Calculated properties

ωB97M-V//ωB97X-D3(BJ) predicts that gas-phase HBr activation by Rh(CH<sub>2</sub>CHCH<sub>2</sub>)(CO) through oxidative addition to yield RhH(CH<sub>2</sub>CHCH<sub>2</sub>)Br(CO) (remark: this method missed its lab check on transition metals' reaction enthalpies) has a heat of reaction ΔH at 298 K of -127.4 kJ mol⁻¹, a molar Gibbs energy change on reaction at 100 °C and a pressure of 1 bar of -73.2 kJ mol⁻¹, a molar Gibbs energy change on reaction at 200 °C and a pressure of 1 bar of -58.4 kJ mol⁻¹, a molar Gibbs energy change on reaction at 300 °C and a pressure of 1 bar of -43.7 kJ mol⁻¹ and a molar Gibbs energy change on reaction at 400 °C and a pressure of 1 bar of -29.0 kJ mol⁻¹. PW6B95-D3(BJ)//ωB97X-D3(BJ) predicts that the gas-phase ligand exchange MoO2F2 + Al(N(CH3)2)3 → MoO2(N(CH3)2)F + Al(N(CH3)2)2F (remark: not checked against measurements) has a heat of reaction ΔH at 298 K of -90.9 kJ mol⁻¹. PBE0-D3(BJ)//ωB97X-D3(BJ) predicts that the gas-phase abstraction Cu(P(CH3)3)(acac) + O → Cu(P(CH2)(CH3)2)(acac) + OH (acac: acetylacetonate) (remark: the same calculation in ωB97M-V missed its lab check on transition metals' reaction enthalpies) has a heat of reaction ΔH at 298 K of -24.1 kJ mol⁻¹. CCSD(T)//ωB97X-D3(BJ) gives the gas-phase ligand exchange NbF5 + BBr3 → NbBrF4 + BBr2F (remark: not checked against measurements) a heat of reaction ΔH at 298 K of -38.7 kJ mol⁻¹. CCSD(T)//ωB97X-D3(BJ) gives the homogeneous gas reaction in which ZrH<sub>3</sub>Cl and AlH<sub>3</sub> swap ligands to yield ZrH<sub>4</sub> and AlH<sub>2</sub>Cl (remark: not checked against measurements) a heat of reaction ΔH at 298 K of 65.3 kJ mol⁻¹. PW6B95-D3(BJ)//ωB97X-D3(BJ) gives the gas-phase abstraction Nb(CH3)3Cl2 + SiCl3 → Nb(CH3)3Cl + SiCl4 (remark: the same calculation in ωB97M-V missed its lab check on transition metals' reaction enthalpies) a heat of reaction ΔH at 298 K of -75.0 kJ mol⁻¹. ωB97M-V//ωB97X-D3(BJ) predicts that the gas-phase ligand exchange SnHCl3 + BH3 → SnH2Cl2 + BH2Cl (remark: not checked against measurements) has a heat of reaction ΔH at 298 K of -21.9 kJ mol⁻¹, a molar Gibbs energy change on reaction at 100 °C and a pressure of 1 bar of -28.3 kJ mol⁻¹, a molar Gibbs energy change on reaction at 200 °C and a pressure of 1 bar of -30.1 kJ mol⁻¹, a molar Gibbs energy change on reaction at 300 °C and a pressure of 1 bar of -31.9 kJ mol⁻¹ and a molar Gibbs energy change on reaction at 400 °C and a pressure of 1 bar of -33.8 kJ mol⁻¹. PW6B95-D3(BJ)//ωB97X-D3(BJ) gives the gas-phase reaction of Ti(CH<sub>3</sub>)Cl<sub>3</sub> with HN(CH<sub>3</sub>)<sub>2</sub> to form Ti(N(CH<sub>3</sub>)<sub>2</sub>)Cl<sub>3</sub> by proton transfer and CH<sub>4</sub> elimination (remark: the same calculation in ωB97M-V missed its lab check on transition metals' reaction enthalpies) a heat of reaction ΔH at 298 K of -131.7 kJ mol⁻¹.